DFT results

Task: estimate the DFT (r2SCAN) result for Ge substituting for W in scheelite-type BaWO4 in I41/a (12.5% Ge).
Answer: net μ$_{spin}$ per cell 2 μB and largest local magnetic moment (spin contribution) 0.416 μB

Task: estimate the DFT (PBEsol) result for the point defect Sc$_{Ta}$ in MgTa$_2$O$_6$ in No. 136 (1-in-8 replacement) (remark: doubtful: the moment doesn't fit the electron count, so bands are partly filled on this k-mesh).
Answer: net μ$_{spin}$ per cell 0.540 μB and largest local magnetic moment (spin contribution) 0.077 μB

Task: estimate the EV93 result for the point defect Cs$_{Ba}$ (site 1 of 3) in hexagonal perovskite Ba$_5$Ta$_4$O$_{15}$ (1-in-5 replacement) (remark: doubtful: the moment doesn't fit the electron count, so bands are partly filled on this k-mesh).
Answer: net μ$_{spin}$ per cell 0.579 μB and largest local magnetic moment (spin contribution) 0.067 μB

Task: estimate the r2SCAN+D3(BJ) result for the point defect Sb$_{Se}$ (site 4 of 4) in HfZrS$_2$Se$_2$ in No. 156 (1-in-16 replacement) (remark: doubtful: the moment doesn't fit the electron count, so bands are partly filled on this k-mesh).
Answer: net μ$_{spin}$ per cell 0.556 μB and largest local magnetic moment (spin contribution) 0.198 μB

Task: estimate the DFT (PBEsol) result for Bi substituting for Te in MnTe in I-4m2 (1 in 16) (remark: doubtful).
Answer: net μ$_{spin}$ per cell 0.230 μB and largest local magnetic moment (spin contribution) 4.109 μB

Task: estimate the hybrid DFT (HSE06) result for Au substituting for Pd (site 1 of 4) in CoPdNi in P3m1 (25% Au) (remark: doubtful).
Answer: net μ$_{spin}$ per cell 13.33 μB

Q: What does DFT (r2SCAN) give for the point defect P$_{O}$ (next to 1 Ca, 1 O and 2 Zr) in CaZr$_2$TeO$_8$ in No. 65 (12.5% P doping)?
A: The net μ$_{spin}$ per cell is 1 μB.

Q: What does DFT-LDA give for a neutral Nb vacancy in Sr2Nb2O7 in C2/m (33-atom cell)?
A: The net μ$_{spin}$ per cell is 3 μB and the largest local magnetic moment (spin contribution) is 0.586 μB.

Task: estimate the DFT (r2SCAN) result for the point defect Pt$_{Sn}$ in NiSnF$_6$ in No. 148 (1-in-4 replacement).
Answer: net μ$_{spin}$ per cell 8 μB and largest local magnetic moment (spin contribution) 1.772 μB

Task: estimate the DFT (r2SCAN) result for the point defect Cd$_{Li}$ in LiLaC$_2$N$_4$ in No. 11 (1-in-4 replacement) (remark: doubtful: the moment doesn't fit the electron count, so bands are partly filled on this k-mesh).
Answer: net μ$_{spin}$ per cell 0.556 μB and largest local magnetic moment (spin contribution) 0.061 μB

Q: What does MGGAC give for the neutral point defect Ga$_{Te}$ in In$_2$Ga$_2$S$_3$Te in No. 156 (32-atom simulation cell) (remark: doubtful: the moment doesn't fit the electron count, so bands are partly filled on this k-mesh)?
A: The net μ$_{spin}$ per cell is 0.778 μB and the largest local magnetic moment (spin contribution) is 0.174 μB.

Q: What does DFT (r2SCAN) give for the neutral point defect v$_{Na}$ in Na$_2$GeO$_3$ in No. 8 (36-atom simulation cell) (remark: doubtful)?
A: The net μ$_{spin}$ per cell is 1 μB.

Task: estimate the DFT-LDA result for the point defect Sn$_{N}$ in AgNCO in No. 11 (1-in-8 replacement).
Answer: net μ$_{spin}$ per cell 1 μB and largest local magnetic moment (spin contribution) 0.482 μB

Q: What does r2SCAN+rVV10 give for the point defect Sn$_{Rh}$ in KRhTe$_2$ in No. 160 (1-in-7 replacement) (remark: doubtful: the moment doesn't fit the electron count, so bands are partly filled on this k-mesh)?
A: The net μ$_{spin}$ per cell is 0.779 μB and the largest local magnetic moment (spin contribution) is 0.075 μB.

Task: estimate the DFT (r2SCAN) result for the neutral point defect Ba$_{Sr}$ in BaSr$_2$CrF$_8$ in No. 2 (36-atom simulation cell).
Answer: net μ$_{spin}$ per cell 12 μB and largest local magnetic moment (spin contribution) 3.273 μB

In experiments on FeGe (P6/mmm), the ordered moment is 1.67 μB (hexagonal, for Fe, 4.2 K).
Task: estimate the DFT (r2SCAN) result for hexagonal FeGe in P6/mmm.
Answer: net μ$_{spin}$ per cell 40.15 μB and largest local magnetic moment (spin contribution) 2.401 μB

Q: What does DFT (PBEsol) give for the point defect Cl$_{O}$ (site 3 of 4) in Ag$_2$CuAsO$_4$ in No. 1 (1-in-16 replacement)?
A: The net μ$_{spin}$ per cell is 1 μB and the largest local magnetic moment (spin contribution) is 0.399 μB.

Task: estimate the OFR2 result for a neutral In vacancy (next to 4 As) in In5As4Sb in Cm (30-atom cell) (remark: doubtful: the moment doesn't fit the electron count, so bands are partly filled on this k-mesh).
Answer: net μ$_{spin}$ per cell 0.511 μB and largest local magnetic moment (spin contribution) 0.079 μB

Task: estimate the DFT-LDA result for Tl substituting for Pb (3-fold site) in Pb3O4 in P42/mbc (1 in 12).
Answer: net μ$_{spin}$ per cell 0.999 μB and largest local magnetic moment (spin contribution) 0.229 μB

Task: estimate the DFT (PBEsol) result for the point defect Bi$_{S}$ (next to 5 Gd) in GdS$_2$ in No. 14 (1-in-16 replacement).
Answer: net μ$_{spin}$ per cell 55 μB and largest local magnetic moment (spin contribution) 6.912 μB

Task: estimate the DFT (PBEsol) result for the point defect Mn$_{Zr}$ in La$_2$Zr$_2$O$_7$ in No. 227 (1-in-8 replacement).
Answer: net μ$_{spin}$ per cell 3 μB and largest local magnetic moment (spin contribution) 2.608 μB

Q: What does hybrid DFT (HSE06) give for the point defect Al$_{Zn}$ in Zn$_2$Cr$_3$O$_8$ in No. 12 (1-in-4 replacement)?
A: The net μ$_{spin}$ per cell is 13 μB and the largest local magnetic moment (spin contribution) is 2.194 μB.

Q: What does DFT (PBEsol) give for the point defect Te$_{Al}$ in rhombohedral BiAlO$_3$ in No. 161 (1-in-8 replacement)?
A: The net μ$_{spin}$ per cell is 1 μB and the largest local magnetic moment (spin contribution) is 0.149 μB.

Task: estimate the DFT (PBEsol) result for the point defect Sn$_{As}$ in NaScAs$_2$O$_7$ in No. 5 (25% Sn doping).
Answer: net μ$_{spin}$ per cell 1 μB and largest local magnetic moment (spin contribution) 0.529 μB

Task: estimate the hybrid DFT (HSE06) result for the point defect Pb$_{Mn}$ in rock-salt MnN in No. 225 (1-in-16 replacement) (remark: not the ground state; doubtful).
Answer: net μ$_{spin}$ per cell 61 μB

Q: What does DFT (r2SCAN) give for the point defect In$_{Zn}$ (site 3 of 6) in Mg$_2$Zn$_6$S$_7$Se in No. 156 (1-in-18 replacement) (remark: doubtful: the moment doesn't fit the electron count, so bands are partly filled on this k-mesh)?
A: The net μ$_{spin}$ per cell is 0.875 μB and the largest local magnetic moment (spin contribution) is 0.209 μB.

Q: What does r2SCAN+D4 give for a neutral Bi-on-S antisite in KBiSTe in R3m (28-atom cell)?
A: The net μ$_{spin}$ per cell is 1 μB and the largest local magnetic moment (spin contribution) is 0.332 μB.

Task: estimate the r2SCAN+rVV10 result for a vanadium-on-Sn substitution in ZnGa$_2$SnN$_4$ in No. 25 (1-in-4 replacement).
Answer: net μ$_{spin}$ per cell 1 μB and largest local magnetic moment (spin contribution) 0.824 μB

Q: What does DFT (r2SCAN) give for a neutral Mn-on-Cu antisite (6-fold site) in MnCu2TeO6 in R3 (40-atom cell)?
A: The net μ$_{spin}$ per cell is 16 μB and the largest local magnetic moment (spin contribution) is 3.004 μB.

Task: estimate the DFT-LDA result for Sn substituting for Nb in Na2TlNbO4 in I-42m (1 in 4).
Answer: net μ$_{spin}$ per cell 1 μB and largest local magnetic moment (spin contribution) 0.137 μB

Q: What does rVV10 give for a neutral I vacancy (next to 1 Mn and 2 Pb) in PbMn2I6 in C2/m (36-atom cell)?
A: The net μ$_{spin}$ per cell is 39 μB and the largest local magnetic moment (spin contribution) is 4.529 μB.

Q: What does hybrid DFT (HSE06) give for the neutral point defect Va$_{Hf}$ (site 2 of 3) in Hf$_3$TiVN$_5$ in No. 160 (40-atom simulation cell)?
A: The net μ$_{spin}$ per cell is 9.474 μB and the largest local magnetic moment (spin contribution) is 2.002 μB.